Simulation summary

Q: What does r2SCAN meta-GGA give for ordered Cs₀.₅Rb₀.₅CaH₃ in Fm3̄m, #225?
A: The net magnetization is 0.0 μ_B/atom.

Q: What does r2SCAN meta-GGA give for CuRaRb₂ in P3̄m1, #164?
A: The net magnetization is 0.0 μ_B/atom.

Task: estimate the r2SCAN meta-GGA result for Sr2CuAlO5 in Ima2.
Answer: net magnetization 0.0 μ_B/atom

Q: What does r2SCAN meta-GGA give for half-Heusler MgPtSb in F-43m?
A: The net magnetization is 0.0 μ_B/atom.

Q: What does r2SCAN meta-GGA give for Ba2Sr4Ge3N4 in Ccce?
A: The net magnetization is 0.0 μ_B/atom.

Task: estimate the r2SCAN meta-GGA result for BeNbB in P6₃/mmc, #194.
Answer: net magnetization 0.0 μ_B/atom

Task: estimate the r2SCAN meta-GGA result for GaInCdGeN₄ in P2₁, #4.
Answer: net magnetization 0.0 μ_B/atom

Task: estimate the r2SCAN+rVV10 result for Bi₅NiSrLi₃ in C2/m, #12.
Answer: net magnetization 0.0 μ_B/atom